First-principles data

At the a search for other structures (r2SCAN+rVV10, from learned potentials' guesses) level, Hg₄Se₃S [P-4m2] shows an energy above this phase of the most stable alternative polymorph from a structure search of -27 meV atom⁻¹.
According to a search for other structures (r2SCAN, from learned potentials' guesses), Ga₂Ge₂S₅ [Pna2₁] has an energy above this phase of the most stable alternative polymorph from a structure search of 9 meV atom⁻¹.
According to a search for other structures (r2SCAN+rVV10, from learned potentials' guesses), Ca₃Rh₂Bi₃ [Cmcm] has an energy above this phase of the most stable alternative polymorph from a structure search of -8 meV atom⁻¹.